Relaxed structures from a DFT study of these cases:
- a 2-atom Bi cluster on monolayer WS2
- a single Bi adatom on monolayer WS2
- a 3-atom Bi cluster on monolayer WS2
- a 4-atom Bi cluster on monolayer WS2
- a 5-atom Bi cluster on monolayer WS2
- a 6-atom Bi cluster on monolayer WS2

They can include metastable forms and reference structures, such as a clean host or a free molecule. Learned potentials proposed many of the starting structures, and made any amorphous part.

A slab (Bi3S32W16, net moment 1 μB), relaxed in rev-vdW-DF2:
51
Lattice="12.6932 0 0 6.3466 10.9926 0 0 0 21.6218" pbc="T T F"
S 1.587 0.914 1.989
S 4.761 0.916 1.991
S 7.933 0.915 1.992
S 11.105 0.916 1.991
S 3.174 3.665 1.99
S 6.347 3.667 1.991
S 9.521 3.663 1.988
S 12.691 3.665 1.99
S 4.762 6.41 1.991
S 7.931 6.41 1.991
S 11.108 6.413 1.991
S 14.28 6.413 1.992
S 6.346 9.162 1.988
S 9.522 9.162 1.991
S 12.694 9.161 1.994
S 15.864 9.161 1.991
W 0 0 3.565
W 3.173 0.001 3.567
W 6.346 0.001 3.568
W 9.52 0 3.567
W 4.762 2.748 3.565
W 7.935 2.749 3.564
W 11.106 2.748 3.566
W 14.277 2.747 3.561
W 3.174 5.498 3.566
W 6.345 5.495 3.571
W 9.521 5.494 3.563
W 12.694 5.496 3.567
W 4.76 8.245 3.562
W 7.933 8.247 3.562
W 11.106 8.244 3.567
W 14.28 8.244 3.569
S 1.585 0.917 5.141
S 4.76 0.919 5.145
S 7.934 0.918 5.143
S 11.107 0.916 5.141
S 3.17 3.661 5.135
S 6.349 3.66 5.145
S 9.519 3.665 5.143
S 12.693 3.663 5.141
S 4.758 6.417 5.143
S 7.937 6.415 5.135
S 11.106 6.411 5.142
S 14.281 6.411 5.144
S 6.346 9.16 5.141
S 9.519 9.16 5.141
S 12.693 9.161 5.143
S 15.869 9.16 5.142
Bi 4.592 4.399 8.337
Bi 7.275 5.791 8.547
Bi 5.973 4.662 10.853

A slab (Bi4S32W16, net moment 2 μB), relaxed in r2SCAN+rVV10:
52
Lattice="12.6804 0 0 6.3402 10.9816 0 0 0 21.6" pbc="T T F"
S 1.587 0.914 1.997
S 4.756 0.915 2.004
S 7.925 0.915 2.005
S 11.095 0.914 1.997
S 3.172 3.659 1.999
S 6.341 3.662 2.005
S 9.51 3.66 2
S 12.681 3.661 1.998
S 4.756 6.408 2.001
S 7.925 6.408 2.001
S 11.096 6.408 1.999
S 14.265 6.408 1.999
S 6.341 9.149 2
S 9.511 9.151 2.002
S 12.681 9.152 2.003
S 15.851 9.151 2.002
W -0.001 0 3.558
W 1.584 2.745 3.558
W 4.754 2.746 3.565
W 7.925 2.746 3.565
W 11.095 2.745 3.559
W 6.339 5.492 3.565
W 9.511 5.49 3.558
W 12.679 5.49 3.56
W 15.847 5.489 3.558
W 7.925 8.236 3.564
W 11.094 8.235 3.563
W 14.265 8.235 3.563
W 17.434 8.236 3.565
W 9.509 10.979 3.563
W 12.68 10.98 3.566
W 15.85 10.98 3.562
S 1.583 0.916 5.12
S 4.754 0.915 5.127
S 7.927 0.915 5.127
S 11.098 0.916 5.12
S 3.168 3.662 5.123
S 6.341 3.663 5.128
S 9.513 3.662 5.124
S 12.681 3.66 5.122
S 4.751 6.406 5.122
S 7.93 6.406 5.123
S 11.096 6.404 5.123
S 14.265 6.404 5.123
S 12.681 9.15 5.126
S 6.341 9.153 5.127
S 9.511 9.151 5.128
S 15.85 9.152 5.128
Bi 6.33 7.078 8.244
Bi 12.661 0.04 8.324
Bi 16.988 9.032 9.043
Bi 8.309 9.037 9.119

A slab (Bi4S32W16), relaxed in r2SCAN+rVV10:
52
Lattice="12.6804 0 0 6.3402 10.9816 0 0 0 21.6" pbc="T T F"
S 1.586 0.914 2.004
S 4.755 0.915 2.003
S 7.926 0.916 2.003
S 11.096 0.915 2.003
S 3.171 3.659 1.999
S 6.342 3.661 2.003
S 9.51 3.66 2.003
S 12.68 3.659 2
S 4.758 6.407 2
S 7.926 6.406 2.002
S 11.094 6.407 2
S 14.265 6.406 1.993
S 6.341 9.152 2.004
S 9.511 9.152 2.004
S 12.679 9.153 2
S 15.853 9.153 2
W -0.001 0 3.565
W 3.17 0 3.566
W 6.339 0 3.562
W 9.509 0 3.563
W 1.584 2.746 3.562
W 4.755 2.745 3.562
W 7.924 2.745 3.565
W 11.094 2.745 3.563
W 3.169 5.49 3.557
W 6.34 5.49 3.563
W 9.509 5.49 3.562
W 12.68 5.49 3.558
W 4.753 8.235 3.564
W 7.924 8.235 3.564
W 11.095 8.235 3.563
W 14.265 8.236 3.557
S 1.585 0.917 5.126
S 4.756 0.916 5.126
S 7.925 0.914 5.126
S 11.096 0.916 5.125
S 3.17 3.663 5.123
S 6.34 3.661 5.125
S 9.512 3.662 5.125
S 12.681 3.663 5.123
S 4.753 6.404 5.123
S 7.926 6.406 5.125
S 11.097 6.405 5.123
S 14.267 6.407 5.113
S 6.34 9.151 5.126
S 9.512 9.15 5.126
S 12.683 9.15 5.123
S 15.848 9.15 5.123
Bi 12.782 5.549 8.56
Bi 15.756 5.555 8.558
Bi 14.264 8.126 8.563
Bi 14.269 6.406 10.998

A slab (Bi4S32W16), relaxed in r2SCAN+rVV10:
52
Lattice="12.6804 0 0 6.3402 10.9816 0 0 0 21.6" pbc="T T F"
S 1.585 0.915 1.995
S 4.756 0.917 1.999
S 7.926 0.917 2
S 11.095 0.915 1.994
S 3.172 3.661 2.002
S 6.341 3.661 2.006
S 9.508 3.66 1.999
S 12.68 3.661 1.995
S 4.756 6.406 2.006
S 7.923 6.405 2.002
S 11.094 6.406 1.997
S 14.267 6.406 1.999
S 6.339 9.15 2
S 9.509 9.15 1.997
S 12.68 9.151 1.997
S 15.852 9.151 2
W 0.001 0 3.559
W 9.511 0.001 3.562
W 1.584 2.745 3.559
W 4.755 2.744 3.566
W 7.927 2.745 3.567
W 11.096 2.746 3.558
W 6.341 5.491 3.569
W 9.511 5.491 3.561
W 12.68 5.492 3.558
W 15.85 5.492 3.566
W 4.755 8.238 3.567
W 7.926 8.236 3.562
W 11.095 8.236 3.561
W 14.264 8.237 3.56
W 9.511 10.98 3.559
W 12.68 10.98 3.559
S 1.586 0.914 5.12
S 4.755 0.911 5.126
S 7.925 0.911 5.126
S 11.098 0.917 5.119
S 3.167 3.659 5.128
S 6.341 3.659 5.131
S 9.513 3.662 5.128
S 12.68 3.662 5.12
S 4.754 6.407 5.131
S 7.928 6.407 5.128
S 11.096 6.406 5.125
S 14.262 6.407 5.126
S 6.343 9.153 5.128
S 9.511 9.152 5.125
S 12.679 9.151 5.124
S 15.847 9.153 5.126
Bi 9.332 1.605 8.466
Bi 17.159 10.028 8.457
Bi 0.674 0.528 8.643
Bi 11.877 3.074 8.63

A slab (Bi4S32W16), relaxed in r2SCAN+rVV10:
52
Lattice="12.6804 0 0 6.3402 10.9816 0 0 0 21.6" pbc="T T F"
S 1.587 0.914 1.999
S 4.752 0.915 1.999
S 7.922 0.913 1.991
S 11.097 0.915 1.993
S 3.171 3.662 2.001
S 6.338 3.662 1.999
S 9.511 3.662 1.993
S 12.682 3.662 1.997
S 4.756 6.407 2.004
S 7.924 6.408 2.003
S 11.095 6.407 1.999
S 14.267 6.406 2.001
S 6.341 9.149 2.003
S 12.679 9.148 1.999
S 15.851 9.149 1.999
S 9.509 9.151 2.003
W 0.001 0.001 3.56
W 3.17 0 3.565
W 6.339 -0.001 3.558
W 9.508 0.002 3.555
W 1.586 2.745 3.562
W 4.755 2.745 3.564
W 7.925 2.742 3.555
W 11.097 2.746 3.557
W 3.17 5.491 3.566
W 6.341 5.49 3.566
W 9.512 5.491 3.561
W 12.681 5.491 3.562
W 4.755 8.237 3.566
W 7.926 8.237 3.568
W 11.095 8.236 3.564
W 14.265 8.237 3.564
S 1.584 0.916 5.128
S 4.757 0.914 5.127
S 7.922 0.913 5.12
S 11.094 0.916 5.115
S 3.17 3.659 5.128
S 6.343 3.657 5.127
S 9.51 3.658 5.115
S 12.681 3.661 5.126
S 4.756 6.406 5.129
S 7.928 6.403 5.13
S 11.096 6.404 5.128
S 14.264 6.406 5.128
S 6.34 9.155 5.13
S 9.512 9.152 5.13
S 12.68 9.153 5.127
S 15.849 9.156 5.127
Bi 12.013 1.62 8.498
Bi 10.57 4.173 8.492
Bi 9.443 0.17 8.739
Bi 8.002 2.723 8.758

A slab (Bi4S32W16), relaxed in r2SCAN+rVV10:
52
Lattice="12.6804 0 0 6.3402 10.9816 0 0 0 21.6" pbc="T T F"
S 1.585 0.917 2.001
S 4.754 0.916 1.998
S 7.925 0.915 1.993
S 11.096 0.916 1.998
S 3.17 3.661 2.004
S 6.339 3.661 1.998
S 9.512 3.661 1.998
S 12.681 3.661 2.004
S 4.754 6.405 2.001
S 7.925 6.406 1.999
S 11.097 6.405 2.001
S 14.266 6.405 2.004
S 6.34 9.151 1.999
S 9.51 9.151 1.999
S 12.681 9.15 1.998
S 15.85 9.15 1.998
W 0 -0.001 3.562
W 3.17 -0.001 3.562
W 6.34 0 3.558
W 9.51 0 3.558
W 1.585 2.745 3.567
W 4.756 2.745 3.563
W 7.925 2.745 3.558
W 11.094 2.745 3.563
W 3.171 5.491 3.567
W 6.34 5.491 3.562
W 9.51 5.491 3.562
W 12.68 5.491 3.566
W 4.756 8.236 3.562
W 7.925 8.236 3.562
W 11.095 8.236 3.562
W 14.265 8.238 3.563
S 1.585 0.913 5.127
S 4.757 0.913 5.125
S 7.925 0.915 5.116
S 11.094 0.913 5.125
S 3.172 3.659 5.129
S 6.343 3.66 5.125
S 9.508 3.66 5.125
S 12.678 3.659 5.129
S 4.757 6.407 5.127
S 7.925 6.406 5.125
S 11.094 6.407 5.127
S 14.265 6.408 5.129
S 6.341 9.151 5.125
S 9.51 9.151 5.125
S 12.679 9.154 5.125
S 15.852 9.154 5.125
Bi 6.427 1.76 8.501
Bi 9.405 1.788 8.502
Bi 14.28 10.177 8.5
Bi 7.923 0.914 10.944

A slab (Bi4S32W16), relaxed in r2SCAN+rVV10:
52
Lattice="12.6804 0 0 6.3402 10.9816 0 0 0 21.6" pbc="T T F"
S 1.585 0.915 2.003
S 4.753 0.915 2.001
S 7.926 0.915 1.999
S 11.096 0.914 2
S 3.17 3.659 1.998
S 6.34 3.66 1.999
S 9.51 3.661 1.999
S 12.681 3.659 1.998
S 4.756 6.407 1.998
S 7.926 6.407 2.001
S 11.095 6.407 1.998
S 14.265 6.406 1.993
S 6.341 9.151 2.003
S 9.51 9.152 2.003
S 12.679 9.152 1.998
S 15.852 9.151 1.998
W 0 0 3.566
W 3.171 0 3.566
W 6.341 0.001 3.561
W 9.51 0 3.562
W 1.586 2.747 3.563
W 4.755 2.746 3.562
W 7.925 2.745 3.562
W 11.094 2.745 3.561
W 3.17 5.49 3.558
W 6.341 5.49 3.561
W 9.511 5.491 3.562
W 12.68 5.492 3.559
W 7.925 8.236 3.566
W 11.096 8.235 3.564
W 14.266 8.236 3.558
W 17.434 8.236 3.564
S 1.585 0.917 5.129
S 4.757 0.916 5.127
S 7.925 0.915 5.125
S 11.094 0.916 5.127
S 3.171 3.663 5.127
S 6.34 3.66 5.125
S 9.51 3.66 5.125
S 12.678 3.662 5.123
S 4.754 6.403 5.123
S 7.926 6.404 5.127
S 11.097 6.404 5.127
S 14.266 6.406 5.117
S 6.338 9.15 5.129
S 9.512 9.15 5.129
S 12.683 9.152 5.123
S 15.848 9.15 5.127
Bi 13.929 4.718 8.507
Bi 15.897 6.953 8.518
Bi 12.978 7.54 8.518
Bi 14.265 6.393 10.957

A slab (Bi4S32W16), relaxed in PBEsol:
52
Lattice="12.5852 0 0 6.2926 10.8991 0 0 0 21.4378" pbc="T T F"
S 1.571 0.908 1.968
S 4.719 0.908 1.968
S 7.867 0.91 1.97
S 11.013 0.908 1.97
S 3.143 3.631 1.972
S 6.294 3.632 1.971
S 9.44 3.63 1.967
S 12.584 3.631 1.968
S 4.719 6.36 1.971
S 7.864 6.357 1.965
S 11.013 6.357 1.963
S 14.157 6.357 1.968
S 6.291 9.086 1.968
S 9.439 9.084 1.963
S 12.588 9.085 1.965
S 15.734 9.083 1.97
W 0.002 0 3.538
W 6.293 -0.001 3.534
W 9.439 0 3.538
W 4.72 2.723 3.537
W 7.869 2.725 3.539
W 11.011 2.726 3.537
W 14.153 2.721 3.536
W 6.294 5.45 3.537
W 9.44 5.45 3.529
W 12.582 5.451 3.533
W 15.73 5.451 3.537
W 4.721 8.177 3.539
W 7.868 8.175 3.529
W 11.014 8.175 3.529
W 14.157 8.174 3.533
W 9.439 10.896 3.534
S 1.576 0.906 5.106
S 4.719 0.906 5.102
S 7.867 0.907 5.108
S 11.005 0.903 5.115
S 3.145 3.633 5.103
S 6.293 3.634 5.105
S 9.44 3.635 5.106
S 12.583 3.636 5.104
S 4.72 6.358 5.104
S 7.869 6.36 5.099
S 11.011 6.362 5.099
S 14.156 6.359 5.102
S 6.295 9.083 5.106
S 9.442 9.08 5.099
S 12.583 9.081 5.1
S 15.73 9.084 5.107
Bi 17.419 10.144 8.018
Bi 9.596 1.873 8.088
Bi 12.081 3.281 8.393
Bi 0.966 0.704 8.51

A slab (Bi4S32W16), relaxed in rev-vdW-DF2:
52
Lattice="12.6932 0 0 6.3466 10.9926 0 0 0 21.6218" pbc="T T F"
S 1.586 0.915 1.985
S 4.761 0.918 1.992
S 7.934 0.918 1.993
S 11.106 0.915 1.985
S 3.175 3.665 1.995
S 6.346 3.664 1.996
S 9.518 3.662 1.988
S 12.691 3.664 1.985
S 4.759 6.413 1.996
S 7.93 6.411 1.989
S 11.107 6.415 1.988
S 14.282 6.412 1.992
S 6.344 9.161 1.988
S 9.522 9.16 1.988
S 12.694 9.161 1.99
S 15.869 9.161 1.992
W 0.001 0 3.562
W 9.521 0 3.567
W 4.76 2.747 3.572
W 7.935 2.748 3.571
W 11.106 2.749 3.561
W 14.276 2.746 3.561
W 6.347 5.497 3.57
W 9.521 5.497 3.56
W 12.691 5.498 3.562
W 15.865 5.497 3.571
W 4.761 8.246 3.57
W 7.935 8.244 3.56
W 11.108 8.245 3.566
W 14.278 8.245 3.564
W 9.52 10.991 3.563
W 12.693 10.992 3.566
S 1.587 0.915 5.138
S 4.759 0.912 5.144
S 7.934 0.914 5.146
S 11.106 0.915 5.14
S 3.168 3.662 5.145
S 6.348 3.664 5.147
S 9.522 3.667 5.142
S 12.692 3.665 5.135
S 4.76 6.413 5.147
S 7.938 6.414 5.141
S 11.106 6.412 5.14
S 14.275 6.413 5.143
S 6.35 9.161 5.142
S 9.52 9.16 5.141
S 12.694 9.161 5.143
S 15.865 9.162 5.145
Bi 17.501 10.196 8.24
Bi 9.616 1.821 8.341
Bi 12.146 3.281 8.51
Bi 0.953 0.692 8.612

A slab (Bi4S32W16), relaxed in PBEsol:
52
Lattice="12.5852 0 0 6.2926 10.8991 0 0 0 21.4378" pbc="T T F"
S 1.573 0.912 1.968
S 4.719 0.91 1.968
S 7.866 0.908 1.964
S 11.012 0.91 1.968
S 3.145 3.634 1.973
S 6.29 3.632 1.968
S 9.441 3.632 1.968
S 12.586 3.633 1.973
S 4.716 6.356 1.969
S 7.865 6.36 1.967
S 11.015 6.356 1.968
S 14.159 6.357 1.973
S 6.294 9.082 1.967
S 9.437 9.082 1.967
S 12.587 9.081 1.968
S 15.73 9.081 1.968
W 0 -0.001 3.533
W 3.146 -0.001 3.533
W 6.293 0 3.532
W 9.439 0 3.532
W 1.573 2.724 3.541
W 4.721 2.724 3.538
W 7.866 2.724 3.532
W 11.011 2.724 3.538
W 3.147 5.45 3.541
W 12.585 5.45 3.54
W 6.293 5.45 3.533
W 9.438 5.45 3.533
W 4.72 8.174 3.533
W 7.866 8.174 3.536
W 11.011 8.174 3.533
W 14.158 8.176 3.538
S 1.573 0.904 5.103
S 4.721 0.905 5.104
S 7.866 0.908 5.099
S 11.011 0.905 5.104
S 3.148 3.632 5.106
S 6.296 3.633 5.104
S 9.435 3.633 5.103
S 12.583 3.632 5.106
S 4.723 6.36 5.103
S 7.866 6.357 5.102
S 11.008 6.36 5.103
S 14.158 6.36 5.106
S 6.292 9.083 5.101
S 9.44 9.083 5.102
S 12.583 9.085 5.104
S 15.734 9.085 5.104
Bi 6.372 1.755 8.373
Bi 9.346 1.779 8.373
Bi 14.173 10.09 8.373
Bi 7.865 0.908 10.816

A slab (Bi4S32W16), relaxed in rev-vdW-DF2:
52
Lattice="12.6932 0 0 6.3466 10.9926 0 0 0 21.6218" pbc="T T F"
S 1.587 0.918 1.992
S 4.759 0.917 1.989
S 7.933 0.916 1.983
S 11.107 0.917 1.989
S 3.172 3.665 1.996
S 6.345 3.664 1.989
S 9.521 3.664 1.989
S 12.694 3.664 1.995
S 4.758 6.411 1.992
S 7.933 6.412 1.99
S 11.108 6.412 1.992
S 14.28 6.412 1.996
S 6.347 9.16 1.989
S 9.52 9.161 1.99
S 12.694 9.159 1.989
S 15.866 9.159 1.989
W 0 -0.001 3.564
W 3.173 -0.001 3.565
W 6.347 0 3.562
W 9.52 0 3.562
W 1.587 2.747 3.571
W 4.761 2.747 3.567
W 7.933 2.748 3.562
W 11.105 2.747 3.567
W 3.174 5.497 3.571
W 6.347 5.497 3.565
W 9.52 5.497 3.564
W 12.693 5.497 3.57
W 4.761 8.244 3.565
W 7.933 8.245 3.565
W 11.106 8.245 3.564
W 14.28 8.246 3.567
S 1.586 0.913 5.143
S 4.761 0.914 5.141
S 7.933 0.916 5.133
S 11.105 0.913 5.141
S 3.176 3.663 5.146
S 6.349 3.664 5.141
S 9.517 3.664 5.141
S 12.691 3.663 5.145
S 4.762 6.414 5.144
S 7.934 6.413 5.141
S 11.104 6.414 5.143
S 14.28 6.415 5.146
S 6.347 9.16 5.141
S 9.519 9.16 5.141
S 12.691 9.163 5.141
S 15.868 9.163 5.141
Bi 6.423 1.772 8.478
Bi 9.429 1.796 8.479
Bi 14.294 10.173 8.478
Bi 7.933 0.916 10.941

A slab (Bi5S32W16, net moment 1 μB), relaxed in r2SCAN+rVV10:
53
Lattice="12.6804 0 0 6.3402 10.9816 0 0 0 21.6" pbc="T T F"
S 1.586 0.916 2
S 4.756 0.915 2.001
S 7.923 0.915 2.001
S 11.098 0.921 2.001
S 3.17 3.661 2.001
S 6.339 3.658 1.998
S 9.515 3.656 2.004
S 12.678 3.654 2
S 4.753 6.409 2.003
S 7.925 6.409 1.996
S 11.096 6.411 1.999
S 14.269 6.409 2.003
S 15.851 9.149 2.004
S 6.339 9.152 2.001
S 9.513 9.152 2
S 12.682 9.151 2.004
W -0.001 0 3.56
W 9.511 0.001 3.559
W 1.585 2.744 3.561
W 4.754 2.744 3.562
W 7.922 2.745 3.562
W 11.096 2.744 3.57
W 3.169 5.489 3.564
W 6.34 5.49 3.558
W 9.508 5.493 3.557
W 12.679 5.488 3.556
W 4.755 8.236 3.566
W 7.924 8.237 3.559
W 11.095 8.236 3.565
W 14.264 8.236 3.567
W 9.51 10.98 3.563
W 12.679 10.98 3.564
S 1.586 0.914 5.123
S 4.755 0.915 5.125
S 7.928 0.916 5.124
S 11.095 0.911 5.124
S 3.171 3.661 5.125
S 6.34 3.663 5.122
S 9.504 3.668 5.124
S 12.685 3.665 5.123
S 4.76 6.403 5.126
S 7.926 6.406 5.119
S 11.096 6.401 5.123
S 14.262 6.402 5.125
S 6.342 9.152 5.124
S 9.509 9.151 5.124
S 12.68 9.152 5.128
S 15.852 9.157 5.127
Bi 9.604 1.823 8.447
Bi 8.132 4.471 8.387
Bi 11.158 4.339 8.452
Bi 10.574 2.959 11.097
Bi 8.056 4.508 11.391

A slab (Bi5S32W16, net moment 1 μB), relaxed in r2SCAN+rVV10:
53
Lattice="12.6804 0 0 6.3402 10.9816 0 0 0 21.6" pbc="T T F"
S 1.59 0.913 2.002
S 4.753 0.914 2.004
S 7.927 0.911 2.001
S 11.095 0.916 2
S 3.172 3.662 2.001
S 6.337 3.662 1.997
S 9.514 3.66 2.001
S 12.68 3.661 2
S 4.755 6.405 2.001
S 7.925 6.407 1.998
S 11.097 6.407 2.003
S 14.266 6.405 2.003
S 6.341 9.152 1.999
S 9.512 9.155 2.003
S 12.68 9.151 2.003
S 15.851 9.153 2.001
W -0.001 0 3.56
W 3.169 0 3.569
W 6.338 -0.001 3.563
W 9.511 -0.001 3.562
W 1.584 2.745 3.56
W 4.755 2.745 3.562
W 7.921 2.745 3.557
W 11.097 2.743 3.562
W 3.169 5.49 3.564
W 6.34 5.489 3.56
W 9.508 5.492 3.561
W 12.679 5.489 3.564
W 4.755 8.236 3.561
W 7.924 8.237 3.56
W 11.094 8.235 3.565
W 14.264 8.236 3.562
S 1.582 0.918 5.125
S 4.76 0.918 5.128
S 7.926 0.919 5.121
S 11.098 0.914 5.123
S 3.17 3.66 5.125
S 6.343 3.66 5.123
S 9.507 3.66 5.122
S 12.682 3.66 5.123
S 4.757 6.407 5.124
S 7.925 6.408 5.119
S 11.093 6.404 5.128
S 14.265 6.407 5.125
S 9.51 9.149 5.127
S 15.852 9.15 5.124
S 6.34 9.152 5.122
S 12.682 9.151 5.126
Bi 10.772 2.848 8.433
Bi 7.806 2.249 8.532
Bi 8.708 5.061 8.482
Bi 8.064 3.771 11.152
Bi 10.87 2.844 11.431

A slab (Bi5S32W16, net moment 1 μB), relaxed in r2SCAN+rVV10:
53
Lattice="12.6804 0 0 6.3402 10.9816 0 0 0 21.6" pbc="T T F"
S 1.583 0.914 2.002
S 4.753 0.912 1.993
S 7.927 0.916 1.995
S 11.096 0.915 2.003
S 3.168 3.662 1.992
S 6.343 3.662 1.994
S 9.512 3.661 1.999
S 12.68 3.664 2.003
S 4.754 6.405 1.997
S 7.925 6.407 2.001
S 11.098 6.405 2.004
S 14.262 6.407 2.003
S 9.51 9.15 2.003
S 12.681 9.147 1.998
S 15.847 9.149 2.002
S 6.34 9.152 2.004
W 0 0 3.567
W 3.171 0.001 3.563
W 6.342 0.002 3.553
W 9.508 0.002 3.562
W 1.586 2.746 3.56
W 4.758 2.745 3.551
W 7.926 2.746 3.56
W 11.094 2.746 3.564
W 3.169 5.49 3.56
W 6.341 5.489 3.56
W 9.509 5.49 3.562
W 12.681 5.492 3.571
W 4.754 8.235 3.561
W 7.925 8.236 3.567
W 11.096 8.237 3.565
W 14.264 8.235 3.568
S 1.587 0.917 5.128
S 4.759 0.918 5.12
S 7.923 0.916 5.124
S 11.093 0.916 5.128
S 3.177 3.657 5.111
S 6.339 3.658 5.122
S 9.508 3.66 5.127
S 12.68 3.657 5.129
S 4.755 6.404 5.12
S 7.924 6.403 5.127
S 11.091 6.405 5.129
S 14.269 6.404 5.14
S 6.338 9.15 5.129
S 9.511 9.153 5.13
S 12.679 9.159 5.121
S 15.851 9.153 5.125
Bi 12.405 7.728 8.435
Bi 15.084 8.665 8.549
Bi 2.559 3.987 8.613
Bi 4.189 6.301 8.593
Bi 12.485 4.858 8.736

A slab (Bi5S32W16, net moment 1 μB), relaxed in r2SCAN+rVV10:
53
Lattice="12.6804 0 0 6.3402 10.9816 0 0 0 21.6" pbc="T T F"
S 1.587 0.914 1.999
S 4.757 0.915 2.005
S 7.925 0.916 2.006
S 11.092 0.916 2
S 3.172 3.657 1.996
S 6.341 3.66 2.005
S 9.507 3.659 2.002
S 12.678 3.658 1.996
S 4.758 6.408 1.994
S 7.924 6.405 2.001
S 11.092 6.406 1.999
S 14.263 6.406 1.988
S 6.342 9.152 1.996
S 9.511 9.151 2.001
S 12.68 9.153 2.001
S 15.852 9.153 2
W 0 0.002 3.559
W 3.17 0 3.565
W 6.341 0 3.568
W 9.511 0.002 3.566
W 4.756 2.746 3.566
W 7.926 2.746 3.569
W 11.094 2.746 3.562
W 14.264 2.746 3.559
W 6.34 5.492 3.565
W 9.51 5.489 3.563
W 12.679 5.489 3.556
W 15.848 5.492 3.55
W 4.758 8.238 3.561
W 7.926 8.236 3.562
W 11.095 8.235 3.564
W 14.267 8.232 3.557
S 1.583 0.917 5.126
S 4.754 0.915 5.131
S 7.926 0.914 5.133
S 11.097 0.917 5.128
S 3.167 3.663 5.122
S 6.338 3.663 5.133
S 9.512 3.661 5.13
S 12.681 3.662 5.124
S 4.751 6.407 5.119
S 7.925 6.405 5.129
S 11.098 6.403 5.126
S 14.265 6.4 5.109
S 12.681 9.147 5.126
S 6.345 9.156 5.121
S 9.51 9.15 5.128
S 15.853 9.15 5.126
Bi 16.93 9.556 8.406
Bi 5.921 7.274 8.509
Bi 14.134 5.811 8.61
Bi 4.202 4.937 8.693
Bi 14.112 8.659 8.691

A slab (Bi5S32W16, net moment 1 μB), relaxed in r2SCAN+rVV10:
53
Lattice="12.6804 0 0 6.3402 10.9816 0 0 0 21.6" pbc="T T F"
S 1.584 0.915 1.996
S 4.758 0.913 1.997
S 7.926 0.914 2.005
S 11.094 0.915 2.003
S 3.17 3.66 1.995
S 6.343 3.66 1.997
S 9.51 3.66 2.002
S 12.679 3.659 1.996
S 4.756 6.408 1.995
S 7.927 6.407 1.996
S 11.092 6.407 1.997
S 14.266 6.409 1.996
S 9.51 9.149 1.998
S 6.341 9.151 2
S 12.68 9.151 2.005
S 15.849 9.152 2.004
W 0.002 0.001 3.562
W 3.17 0.001 3.556
W 6.339 0 3.567
W 9.511 0 3.568
W 1.586 2.746 3.56
W 4.755 2.746 3.558
W 7.925 2.745 3.565
W 11.097 2.746 3.564
W 3.17 5.491 3.557
W 6.341 5.491 3.557
W 9.509 5.493 3.564
W 12.682 5.49 3.555
W 4.756 8.237 3.563
W 7.928 8.235 3.564
W 11.093 8.234 3.567
W 14.265 8.235 3.566
S 1.587 0.916 5.125
S 4.752 0.917 5.125
S 7.924 0.916 5.13
S 11.098 0.916 5.129
S 3.171 3.661 5.122
S 6.337 3.66 5.123
S 9.511 3.661 5.129
S 12.682 3.662 5.125
S 4.754 6.405 5.119
S 7.926 6.407 5.128
S 11.095 6.402 5.126
S 14.265 6.402 5.125
S 12.678 9.149 5.131
S 15.851 9.149 5.13
S 6.342 9.152 5.127
S 9.508 9.153 5.128
Bi 9.801 7.422 8.133
Bi 5.972 5.388 8.401
Bi 8.865 4.665 8.851
Bi 6.995 8.187 8.858
Bi 7.235 6.051 11.007

A slab (Bi5S32W16, net moment 1 μB), relaxed in PBEsol:
53
Lattice="12.5852 0 0 6.2926 10.8991 0 0 0 21.4378" pbc="T T F"
S 1.57 0.911 1.972
S 4.717 0.906 1.96
S 7.87 0.906 1.961
S 11.011 0.908 1.972
S 3.141 3.636 1.963
S 6.294 3.634 1.956
S 9.443 3.633 1.963
S 12.586 3.639 1.976
S 4.715 6.36 1.965
S 7.867 6.36 1.963
S 11.02 6.358 1.972
S 14.156 6.359 1.977
S 6.289 9.083 1.973
S 9.441 9.081 1.97
S 12.588 9.075 1.969
S 15.727 9.078 1.976
W 3.147 0.001 3.534
W 6.294 0.002 3.523
W 9.436 0.002 3.537
W 12.584 0 3.54
W 4.722 2.725 3.522
W 7.867 2.725 3.526
W 11.01 2.726 3.537
W 14.159 2.728 3.539
W 3.147 5.448 3.536
W 6.294 5.447 3.526
W 9.438 5.448 3.528
W 12.587 5.452 3.549
W 4.717 8.172 3.539
W 7.866 8.173 3.536
W 11.013 8.174 3.54
W 14.156 8.172 3.549
S 1.576 0.908 5.106
S 4.724 0.912 5.095
S 7.861 0.913 5.099
S 11.009 0.91 5.105
S 3.157 3.629 5.094
S 6.294 3.631 5.094
S 9.433 3.634 5.099
S 12.582 3.632 5.114
S 4.726 6.351 5.096
S 7.865 6.353 5.098
S 11.005 6.357 5.108
S 14.162 6.356 5.128
S 6.294 9.081 5.106
S 9.438 9.084 5.105
S 12.582 9.092 5.104
S 15.73 9.085 5.112
Bi 12.364 7.474 8.15
Bi 4.338 6.448 8.448
Bi 14.964 8.613 8.381
Bi 2.935 3.998 8.504
Bi 12.717 4.668 8.632

A slab (Bi5S32W16, net moment 1 μB), relaxed in rev-vdW-DF2:
53
Lattice="12.6932 0 0 6.3466 10.9926 0 0 0 21.6218" pbc="T T F"
S 1.584 0.916 1.994
S 4.758 0.913 1.983
S 7.938 0.916 1.985
S 11.106 0.916 1.995
S 3.17 3.666 1.981
S 6.35 3.665 1.982
S 9.523 3.664 1.989
S 12.692 3.668 1.995
S 4.758 6.414 1.986
S 7.935 6.415 1.989
S 11.11 6.413 1.993
S 14.278 6.413 1.994
S 6.345 9.161 1.996
S 9.52 9.159 1.994
S 12.695 9.155 1.988
S 15.864 9.158 1.995
W 3.174 0.001 3.566
W 6.348 0.002 3.555
W 9.517 0.002 3.567
W 12.692 0 3.572
W 1.587 2.75 3.565
W 4.763 2.748 3.553
W 7.934 2.749 3.562
W 11.104 2.749 3.568
W 3.174 5.495 3.563
W 6.348 5.494 3.559
W 9.519 5.495 3.563
W 12.694 5.498 3.575
W 4.758 8.242 3.568
W 7.933 8.243 3.57
W 11.108 8.245 3.569
W 14.278 8.243 3.573
S 1.589 0.917 5.146
S 4.764 0.919 5.136
S 7.93 0.919 5.14
S 11.104 0.917 5.146
S 3.181 3.661 5.127
S 6.347 3.662 5.137
S 9.517 3.665 5.143
S 12.692 3.663 5.147
S 4.764 6.406 5.134
S 7.932 6.408 5.142
S 11.102 6.412 5.146
S 6.346 9.159 5.147
S 9.52 9.162 5.146
S 12.692 9.17 5.138
S 15.865 9.162 5.146
S 14.283 6.41 5.16
Bi 12.526 7.647 8.324
Bi 15.22 8.622 8.541
Bi 2.785 3.924 8.573
Bi 4.364 6.301 8.594
Bi 12.68 4.764 8.665
